Pd8Sb2P in C2/m; r2SCAN; volume-specific absorption cross-section σ_abs/V of a small sphere in H₂O (400–700 nm) 20 μm²/μm³; volume-specific absorption cross-section σ_abs/V of a small sphere in H₂O (700–1350 nm) 5.7 μm²/μm³
KCuPu2S4 in Cmcm; r2SCAN; calculated energy gap 0.44 eV